Formula & Space group & Case & Functional & Remark & Result \\
\hline
hexagonal Fe5 Si3 & P6₃/mcm & Nb(Si), 1/12 substitution & DFT (PBEsol) & - & average DOS within approximately ±0.4 eV of the Fermi level 0.864 states/eV per atom; spin polarization near E_F -32.85 %; total spin magnetic moment of the cell 27.55 Bohr magnetons; maximum spin magnetic moment on a single atom 1.802 Bohr magnetons \\
orthorhombic In2 Nb1 Rh4 V3 & Amm2 & - & DFT (r2SCAN) & doubtful: the average over energy may be far from the value at the Fermi level itself, and can even change the other way & average DOS within approximately ±0.4 eV of the Fermi level 0.757 states/eV per atom \\
tetragonal Cu2 Pt9 Ta1 & P4/mmm & - & hybrid DFT (HSE06) & - & average DOS within approximately ±0.4 eV of the Fermi level 0.657 states/eV per atom \\
NaCl-type indium monotelluride & - & Ir(In), 1/16 substitution & DFT (PBEsol) & - & average DOS within approximately ±0.4 eV of the Fermi level 0.405 states/eV per atom \\